PET-OMat-S+D3(BJ) (machine-learned potential) gives SrS3 (Aea2) (on the lattice of BaS3) a lowest zone-centre optic mode frequency (negative when imaginary) of 40.22 1/cm.
DFT-r2SCAN predicts that Ti₄NbCo₃ intermetallic (P4/mmm) (remark: doubtful: the cells may be in different spin or electronic states, so their differences needn't come from the stated change) has a lowest zone-centre optic mode frequency (negative when imaginary) of 90.78 1/cm.
DFT-r2SCAN predicts that the lanthanum copper sulfide LaCuS₂ (P3m1) (P = 3 GPa) has a lowest zone-centre optic mode frequency (negative when imaginary) of 71.09 1/cm, an orientationally averaged electronic relative permittivity εr,∞ of 7.807, a static refractive index n(0) averaged over directions of 2.794 and a signed birefringence (nε − nω) of 0.002.
PET-OMat-S (machine-learned potential) predicts that Eu3MgSe2Te2 (R3m) has a lowest zone-centre optic mode frequency (negative when imaginary) of 43.64 1/cm.
DFT-PBEsol gives the hafnium sulfide HfS₂ (Pnma) a lowest zone-centre optic mode frequency (negative when imaginary) of 52.78 1/cm.
DFT-HSE06 gives Ge5Si2C (Cmm2) (at 16 GPa) a lowest zone-centre optic mode frequency (negative when imaginary) of 72.55 1/cm.
vdW-DF-C09 gives the strontium aluminum oxide Sr₃AlO (Pm-3m) a lowest zone-centre optic mode frequency (negative when imaginary) of 84.30 1/cm.
PET-OMat-S+D3(BJ) (machine-learned potential) predicts that the barium strontium antimonide Ba₂SrSb₂ (P-3m1) has a lowest zone-centre optic mode frequency (negative when imaginary) of 55.76 1/cm, a κl,avg (300 K) of 1.017 W/m·K, a lattice contribution to the thermal conductivity normal to the c axis at room temperature of 0.966 W/m·K, a lattice contribution to the c-axis thermal conductivity at room temperature of 1.118 W/m·K and an average lattice thermal conductivity of the isotopically pure crystal at room temperature of 1.018 W/m·K.
SevenNet-l3i5 (machine-learned potential) predicts that D019 Ni₃Sn ((10-10)-plane biaxial strain: +1.6%, cell clamped out of plane) has a lowest zone-centre optic mode frequency (negative when imaginary) of 81.13 1/cm.
DFT-r2SCAN gives GeO₄Ti (P-42₁m) a lowest zone-centre optic mode frequency (negative when imaginary) of 76.24 1/cm, a κl,avg (300 K) of 9.108 W/m·K, a lattice contribution to the thermal conductivity normal to the c axis at room temperature of 9.247 W/m·K, a lattice contribution to the c-axis thermal conductivity at room temperature of 8.830 W/m·K and an average lattice thermal conductivity of the isotopically pure crystal at room temperature of 9.180 W/m·K.
MACE-MPA-0 (machine-learned potential) predicts that RuAgZnSn intermetallic (F-43m) has a lowest zone-centre optic mode frequency (negative when imaginary) of 102.3 1/cm.
DFT-PBEsol gives Be₃HgS₂Se₂ (Pmm2) (+1.6% (001) biaxial strain) a lowest zone-centre optic mode frequency (negative when imaginary) of 36.09 1/cm, an orientationally averaged electronic relative permittivity εr,∞ of 6.962 and a static refractive index n(0) averaged over directions of 2.639.
SevenNet-0 (machine-learned potential) predicts that BaCd2 (Fd-3m) has a lowest zone-centre optic mode frequency (negative when imaginary) of 44.55 1/cm.
DFT-PBEsol predicts that Cu₂STe₂Zr (C2/m) has a lowest zone-centre optic mode frequency (negative when imaginary) of 39.25 1/cm.
PET-MAD-S 1.6 (machine-learned potential) predicts that the titanium indium sulfide Ti₂InS (R3m) has a lowest zone-centre optic mode frequency (negative when imaginary) of 71.71 1/cm.
DFT-HSE06 gives CdSe₂Te₂Zn₃ (R3m) (under uniaxial strain of +2.25% in the [11-20] direction, other dimensions fixed) a lowest zone-centre optic mode frequency (negative when imaginary) of 31.28 1/cm.